ZrTiN2 (space group I41/amd) by r2SCAN meta-GGA -> ρ 6.38 g/cm³, energy above the lowest-energy combination of other phases 76 meV atom⁻¹, cohesive energy 6.85 eV/atom, total density of states (TDOS) at E_F 0.41 per eV per atom
ScAsS (space group P4/nmm) by r2SCAN meta-GGA -> ρ 4.62 g/cm³, energy above the lowest-energy combination of other phases 59 meV atom⁻¹, cohesive energy 4.80 eV/atom, total density of states (TDOS) at E_F 0.08 per eV per atom
In2TeO5 (space group P-1) by r²SCAN+rVV10 -> ρ 6.02 g/cm³, cohesive energy 4.30 eV/atom
LiGe3N4 (space group Imm2) by HSE06 hybrid DFT -> calculated E_g^dir 4.30 eV